| Compound | Symmetry | Functional | Density of states N(E) averaged over approximately E_F ± 0.2 eV [states/eV per atom] |
|---|---|---|---|
| CoPtSi4 | No. 166 | PW91 | 0.200 |